First-principles data

gas-phase dissociative ionization e⁻ + Hdmamp → CH3C(CH2)(CH3)OH⁺ (rearranged) + NMe2 + 2 e⁻, parent molecule: 1-dimethylamino-2-methyl-2-propanol | B2GP-PLYP-D3(BJ)//ωB97X-D3(BJ) (remark: this method's mean absolute error is over its lab check's limit) | 0 K thermochemical threshold energy 9.12 eV
InGaZnO$_4$ in the amorphous phase, Ga atom (bonded to 4 O at 1.81 to 1.92 Å), defect-free, melt-quenched sample 1 | r2SCAN with semicore states (remark: such values missed their lab check; a learned potential made the glass) | ⁷¹Ga C_Q 15.3 MHz
near-interface oxygen vacancy in a-HfO$_2$/a-In$_3$GaZn$_2$O$_8$, a-In$_3$GaZn$_2$O$_8$ side, 1.7 Å from interface 1, local coordination 1 Ga + 2 In + 1 Zn | DFT (r2SCAN) (remark: one site in one model; the glass itself may hold the carrier; a nearby site is lower; a lower state of another sort isn't counted; a lower structure may be missing; the same calculation in HSE06 missed its lab check) | thermodynamic charge-state transition energy (+2/0) measured from the valence band top of amorphous In$_3$GaZn$_2$O$_8$ 0.93 eV
the gas-phase dissociative ionization e⁻ + SnMe3(SiMe3) → SnMe3 + SiMe3⁺ + 2 e⁻ | B2GP-PLYP-D3(BJ)//ωB97X-D3(BJ) (remark: not checked against measurements) | 0 K thermochemical threshold energy 9.14 eV
P-doped 4H-SiC (P6₃mc, 3.0×10²¹ cm⁻³, 6.25% of Si sites substituted), dopants: neutral and periodic, site: quasi-cubic, neighbors: 4 C, lattice: undoped r2SCAN, site symmetry: 3m, SOC: off | TASK on r2SCAN geometries (remark: the same calculation in HSE06 missed its lab check; another form is close in energy, and other methods may prefer it) | rigid-band electron optical effective mass of the undoped host at equal carrier density 0.490 mₑ | ħω_p (unscreened, undoped host in the RBA, equal electron density) 2.92 eV
ligand-exchange equilibrium [TaO(OH)$_3$(H$_2$O)$_2$] + C$_4$H$_6$O$_4$ ⇌ [TaO(C$_4$H$_5$O$_4$)(OH)$_2$(H$_2$O)$_2$] + H$_2$O in water, ligand, in any protonation state: succinate | PBE0-D3(BJ)/SMD//B3LYP-D4 with no outer waters (remark: not checked against measurements, and ωB97M-V/SMD's mean absolute error on binding constants is 8.1 log units) | decadic logarithm of K$_{eq}$ at 25 °C 4.5
the gas-phase ion-pair formation e⁻ + ZnCl2(OH2) → ZnCl2⁻ + H2O⁺ + e⁻ | ωB97M-V//ωB97X-D3(BJ) (remark: not checked against measurements) | 0 K thermochemical threshold energy 11.93 eV
monoclinic HfO2 (space group P21/c), F on O's site next to Sn on Hf's site, charge +1, on the O site with 3 Hf at 2.04 to 2.14 Å | DFT (r2SCAN) (remark: such values missed their lab check) | initial-state ΔE$_B$(O 1s) w.r.t. perfect crystal (one atom at r = 3.2 Å from defect center, higher-valued of 2 site types at this r) 0.48 eV | O 1s core-electron binding energy shift ΔCEBE referenced to defect-free bulk (initial-state model, mean of 2 atoms at a distance of 3.6 Å from the defect centre) 0.23 eV | initial-state shift in O 1s core-electron binding energy (ΔCEBE) from its perfect-crystal value, for a single atom 3.7 Å from the defect center 0.21 eV | initial-state shift in O 1s core-electron binding energy (ΔCEBE) from its perfect-crystal value, for a single atom 3.8 Å from the defect center 0.24 eV | initial-state shift in O 1s core-electron binding energy (ΔCEBE) from its perfect-crystal value, for a single atom 4.1 Å from the defect center 0.37 eV | initial-state shift in O 1s core-electron binding energy (ΔCEBE) from its perfect-crystal value, for a single atom 4.8 Å from the defect center 0.39 eV